Computed values

diamond cubic Si [Fd-3m], interstitial F next to interstitial O, charge 0, spin 1/2, about Cs symmetry, nucleus: Si with 3 Si at 2.31 to 2.33 Å and 1 F at 2.40 Å, with the most spin / r2SCAN on HSE06 geometries (remark: this charge is never the stable one; the isotropic part lacks core polarization) / isotropic ²⁹Si hyperfine coupling a: -163 MHz / axial ²⁹Si hyperfine coupling b (A∥ = a + 2b): -42.9 MHz